Simulation summary

Within DFT (r2SCAN), Y4C2P (space group Cmcm) is found to have a logarithmic derivative of the magnetic moment with respect to volume of -0.19 and a B of 99.5 GPa.